DFT results

formula  system  theory  remark  result
amorphous InGaZnO4 cooled from the melt at 270 K/ps  O atom (neighbours Ga at 2.01 Å (which has 5 O), In at 2.11 Å (5 O), In at 2.17 Å (6 O); 2.05 Å from the defect) at an O vacancy (charge +2; the missing O was bonded to 3 In and 1 Ga; nearest metals In at 2.0 Å, In at 2.2 Å, Ga at 2.8 Å, In at 2.8 Å and In at 3.5 Å), spectrum broadened by 1 eV, photon energies calibrated using the experimental ZnO peak  r2SCAN with half a core hole  not checked against measurements; a learned potential made the glass; the structure isn't a minimum in HSE06; includes a lasting rearrangement of the glass  O K-edge absorption cross section at the 1st of 3 peaks 1.02 Mb; σ_abs at O K-edge peak 2 of 3 0.72 Mb; absolute height of the 3rd of 3 oxygen K-edge absorption peaks 0.51 Mb
amorphous GaZnO_x (Ga/Zn = 2/1)  O atom (neighbours Zn at 1.96 Å (which has 5 O), Zn at 1.98 Å (5 O), Ga at 2.00 Å (4 O), Zn at 2.02 Å (4 O)), undefected host, quenched structure no. 2, broadening width 1 eV, energies corrected to reproduce the experimental peak in ZnO  r2SCAN with a full core hole  not checked against measurements; a learned potential made the glass  O K-edge absorption cross section at the 1st of 3 peaks 0.93 Mb; σ_abs at O K-edge peak 2 of 3 0.85 Mb; absolute height of the 3rd of 3 oxygen K-edge absorption peaks 0.39 Mb
amorphous InGaO_x (In/Ga = 1/2)  O atom (neighbours Ga at 1.90 Å (which has 5 O), Ga at 1.91 Å (5 O), In at 2.15 Å (5 O)), undefected host, quenched structure no. 5, broadening width 1 eV, energies corrected to reproduce the experimental peak in ZnO  r2SCAN with a full core hole  not checked against measurements; a learned potential made the glass  O K-edge absorption cross section at the 1st of 3 peaks 1.05 Mb; σ_abs at O K-edge peak 2 of 3 0.63 Mb; absolute height of the 3rd of 3 oxygen K-edge absorption peaks 0.95 Mb
amorphous GaZnO_x (Ga/Zn = 1/5)  O atom (neighbours Zn at 1.88 Å (which has 4 O), Zn at 1.90 Å (4 O), Zn at 1.90 Å (4 O)), undefected host, quenched structure no. 5, broadening width 1 eV, energies corrected to reproduce the experimental peak in ZnO  r2SCAN with half a core hole  not checked against measurements; a learned potential made the glass  O K-edge absorption cross section at the 1st of 3 peaks 0.89 Mb; σ_abs at O K-edge peak 2 of 3 0.95 Mb; absolute height of the 3rd of 3 oxygen K-edge absorption peaks 0.54 Mb
In-Ga-Zn oxide (amorphous, 2:3:1 metal atomic ratio)  mean spectrum of 8 random O atoms, undefected host, quenched structure no. 1, broadening width 1 eV, energies corrected to reproduce the experimental peak in ZnO  r2SCAN with a full core hole  not checked against measurements; a learned potential made the glass  cross-section at the top of the only O K-edge NEXAFS peak 0.98 Mb
amorphous GaZnO_x (Ga/Zn = 1/1)  O atom (neighbours Ga at 1.89 Å (which has 4 O), Ga at 1.90 Å (4 O), Zn at 2.14 Å (4 O), Zn at 2.28 Å (5 O)), undefected host, quenched structure no. 4, broadening width 1 eV, energies corrected to reproduce the experimental peak in ZnO  r2SCAN with a full core hole  not checked against measurements; a learned potential made the glass  O K-edge absorption cross section at the 1st of 2 peaks 1.57 Mb; σ_abs at O K-edge peak 2 of 2 0.97 Mb
In-Ga-Zn oxide (amorphous, 1:4:1 metal atomic ratio)  O atom (neighbours Ga at 1.85 Å (which has 4 O), Ga at 1.88 Å (4 O), Ga at 1.89 Å (5 O); 3.83 Å from the defect) at an O vacancy (charge +2; the missing O was bonded to 1 In and 2 Ga; nearest metals Ga at 2.1 Å, In at 2.1 Å, Ga at 2.6 Å, Ga at 3.0 Å and In at 3.5 Å), spectrum broadened by 1 eV, photon energies calibrated using the experimental ZnO peak  LAK with a full core hole on r2SCAN geometries  not checked against measurements; a learned potential made the glass  O K-edge absorption cross section at the 1st of 3 peaks 1.20 Mb; σ_abs at O K-edge peak 2 of 3 0.95 Mb; absolute height of the 3rd of 3 oxygen K-edge absorption peaks 0.57 Mb
In-Ga-Zn oxide (amorphous, 3:2:1 metal atomic ratio)  O atom (neighbours Ga at 1.82 Å (which has 4 O), Zn at 1.97 Å (5 O), In at 2.13 Å (6 O)), undefected host, quenched structure no. 2, broadening width 1 eV, energies corrected to reproduce the experimental peak in ZnO  r2SCAN with half a core hole  not checked against measurements; a learned potential made the glass  O K-edge absorption cross section at the 1st of 2 peaks 0.99 Mb; σ_abs at O K-edge peak 2 of 2 1.40 Mb